DFT results

## elemental silicon, defect pair of a substitutional selenium dopant and a hydrogen interstitial defect (Se_Si–H_i), global-minimum configuration found for each charge state
r2SCAN results
relaxation volume in charge state 0: 8.5 Å^3
biaxial strain coefficient of the formation energy, (001) plane, tensile strain positive, charge state q = 0: -65 meV/%
dE_f/dε for uniaxial stress ∥ [110] (ε > 0 in tension, q = 0, min. over orientations): -31 meV/%
strain derivative of the defect formation energy for uniaxial stress along [110] (tensile strain positive), charge state 0, maximum over defect orientations: -30 meV/%